Simulation summary

SnCuPF [P4/mmm, tetragonal] / PET-MAD-S 1.6 (machine-learned potential) / incompressibility 73 GPa
BaTa2O6 [Pbam], (100) surface, 6.1 Å film / DFT-PBE / computed Eg 2.7 eV; vs experimental value: bulk BaTa2O6 (orthorhombic): band gap = 4.1 eV
Ir2SbAsS2 [P21, monoclinic], (001)-oriented surface, 17.7 Å thin film / DFT-PBEsol / VBM depth below vacuum 5.0 eV
MgB2TiO6 [R-3, rhombohedral], neutral B-site vacancy (V_B), periodic cell with 40 atoms / SCAN / net spin magnetisation per cell 3 μ_B / maximum local spin moment 0.607 μ_B
PtPdTe4 [P21/c, monoclinic], neutral Pd-on-Pt antisite (Pd_Pt), 24-atom supercell, elemental reference states / DFT-PBEsol / formation energy -0.1 eV
hcp Rh [P63/mmc, hexagonal], (11-20)-oriented surface, 6.8 Å thin film / DFT-PBEsol / density of states N(E) averaged over approximately EF ± 0.2 eV 2.004 states/eV per atom
CuSnO2 [Pm, monoclinic], neutral Sn-site vacancy (V_Sn) (site 3 of 3), 24-atom supercell, elemental reference states / SCAN (remark: doubtful: it includes the strain energy of another functional's geometry) / formation energy 3.0 eV
FeCoNi [Imm2, orthorhombic] / DFT-PBEsol / a-axis lattice constant 2.444 angstrom / unit cell dimension b 3.515 angstrom / lattice parameter c 7.459 angstrom / crystal density 8.992 g/cm3 / mean nearest-neighbour distance 2.444 angstrom / min. internuclear distance 2.444 angstrom
TiNbN2 [P-6m2, hexagonal], (11-20)-oriented surface, 5.8 Å thin film / DFT-PBEsol / E_surf 2.9 J/m²
InGa3N4 [P-43m] / DFT-PBE / volume 13 Å³ per atom
ScAlN2 [P4/mmm, tetragonal], (110)-oriented surface, 4.3 Å thin film / PET-MAD-S 1.6 (machine-learned potential) / E_surf 1.3 J/m²
Au4In7Sb [Amm2], neutral In vacancy (site 2 of 5), 24-atom cell, from the pure elements / LAK (remark: doubtful: it includes the strain energy of another functional's geometry) / formation energy 0.0 eV
Pb2ZrTiO6 [Imm2, orthorhombic], neutral Zr-on-Ti antisite (Zr_Ti), periodic cell with 40 atoms / DFT-PBE / avg. 1NN radial relaxation around the defect (+ outward, − inward) 0.083 angstrom / maximum displacement of a host atom from its unrelaxed position 0.125 angstrom
C49 ZrSi2, (001)-oriented surface, 7.4 Å thin film / DFT-PBE / E_surf 1.5 J/m²
ZrRuSi [P-62m, hexagonal] / DFT-PBE (remark: doubtful) / density of states N(E) averaged over approximately EF ± 0.4 eV 0.470 states/eV per atom
AlGa2As3 [P3m1], (11-20) surface, 8.0 Å film / DFT (r2SCAN) / E_surf 0.8 J/m²
BiSbSeTe2, atomically thin sheet / BLYP+D3 / E_vac − E_CBM 4.0 eV
B1 HfN, (110)-oriented surface, 9.6 Å thin film / MACE-MPA-0 (machine-learned potential) / E_surf 2.4 J/m²
LuNbO4 [I41/amd], (110) surface, 5.0 Å film / DFT-PBEsol / mean nearest-neighbour distance 1.903 angstrom / z_max − z_min of the slab's atomic positions 4.572 angstrom / min. internuclear distance 1.836 angstrom
HfTiN [Cmmm, orthorhombic], neutral N-site vacancy (V_N) (next to 4 Hf and 2 Ti), 24-atom supercell, elemental reference states / optB88-vdW (remark: doubtful: it includes the strain energy of another functional's geometry) / formation energy 4.6 eV
PtSeS, atomically thin sheet / DFT-PBEsol / E_vac − E_CBM 4.5 eV
Sb, (10-11) slab, thickness ≈ 11 Å, Ge substituted for the outermost Sb / DFT-PBE / E_vac − EF 4.4 eV
YNbN2S [P-6m2, hexagonal] / DFT-PBEsol / a-axis lattice constant 3.637 angstrom / lattice parameter c 12.63 angstrom / crystal density 5.553 g/cm3 / mean nearest-neighbour distance 2.181 angstrom / min. internuclear distance 1.889 angstrom
Si3C [P-4m2, tetragonal], As-on-Si substitution (As_Si) (next to 4 Si), doped at 1 in 24, biaxially strained by +1.2% in the (001) plane / AM05 (remark: doubtful: it includes the strain energy of another functional's geometry) / substitution energy E_sub -0.3 eV
thortveitite-type Cd2V2O7, (110)-oriented surface, 11.1 Å thin film / DFT (r2SCAN) / VBM depth below vacuum 7.5 eV
NbV3O10 [Pm, monoclinic] / DFT (r2SCAN) / crystal density 3.352 g/cm3 / mean nearest-neighbour distance 1.732 angstrom / a-axis lattice constant 4.987 angstrom / unit cell dimension b 3.315 angstrom / lattice parameter c 12.16 angstrom / β angle of the conventional unit cell 90.48 degrees
ZrTiSn2Se8 [P2/m, monoclinic], atomically thin sheet, 2-layer stack / PBE+D3(BJ) / E_vac − EF 5.7 eV
K2Sb2HfS6 [P-3, trigonal], (10-10)-oriented surface, 5.9 Å thin film / DFT-PBE / VBM depth below vacuum 4.3 eV
Pr2O2Se [P-3m1, trigonal], (11-20)-oriented surface, 3.9 Å thin film / DFT-PBEsol / mean nearest-neighbour distance 2.310 angstrom / z_max − z_min of the slab's atomic positions 2.291 angstrom / min. internuclear distance 2.147 angstrom
CaBe2Ge2 [P4/nmm] / DFT-PBEsol / density of states N(E) averaged over approximately EF ± 0.4 eV 0.154 states/eV per atom
ZrOSe [P4/nmm, tetragonal] / DFT (r2SCAN) / volume 15 Å³ per atom
Ag [Fm-3m, cubic], substitutional Fe dopant (Fe_Ag), doped with 3.7% iron / DFT-PBE / a-axis lattice constant 4.139 angstrom / avg. dopant–NN distance (12 neighbors) 2.893 angstrom / relative change in mean atomic volume -0.640 %